{"compound": "InSiTe₃", "space_group": "P3̄1m", "method": "HSE06", "calculated Eg (direct) [eV]": 1.26}
{"compound": "La₃Cu₃Sb₄", "space_group": "I4̄3d", "method": "HSE06", "calculated Eg (direct) [eV]": 0.58, "crystal density [g/cm^3]": 7.54, "ΔE vs. competing phases [meV per atom]": -41}